Computed values

Li3GdCl6 (space group C2/m) by r²SCAN+rVV10 -> computed direct gap Eg^dir 4.29 eV
TlAg2VO4 (space group I-42m) by r2SCAN -> computed direct gap Eg^dir 1.91 eV